Computed values

[a hydrogen-like model (on r2SCAN+rVV10's band mass)] HfOS (space group P213), F on O's site: EC − ED (HSE06) = 0.05 eV, deepest defect transition level measured from the nearer of the VBM and CBM (HSE06) = 0.05 eV
[r2SCAN+rVV10] OsGa2(001) surface (space group Fddd): surface energy γ = 2.26 J/m2
[Quantum ESPRESSO (PBE, equivalent core)] HO–Si–Si(O)–CN surface dimer under +1% strain: Si 2p core-level shift of the right atom = 0.87 eV
[DFT-PBE] KRhPb4 (space group P4/nbm), (001) surface, another cut: surface energy γ = 0.25 J/m2
[DFT-HSE06] Ca4AsCl5 (space group C2/m): computed band gap = 2.55 eV
[DFT-r2SCAN] RhPtGe(111) surface (space group Pnma): work function Φ = 5.02 eV
[VASP (PBEsol)] CuGaSe2, doped with 10^19 cm⁻³ Li, grown at 700 °C with anion share 1 and copper share 1: log₁₀ of the hole density in cm⁻³ = 20.93, thermal ionisation energy of the acceptor = 0.0408 eV, log₁₀ of the charge carried by compensating defects in e per cm³ = 19.16
[DFT-HSE06] NaInF4 (space group I41/amd): computed direct gap Eg^dir = 5.96 eV